First-principles data

crystal & space group & functional & result \\
\hline
Cs2LiNiCl6 & P-3m1 & r2SCAN+U+rVV10 & calculated insulating-spin bandgap 2.83 eV \\
Sr4Bi2N & Cmmm, no. 65 & r2SCAN+rVV10 & N NQCC (absolute value) 0.686 MHz; highest-frequency N NQR line 0.585 MHz \\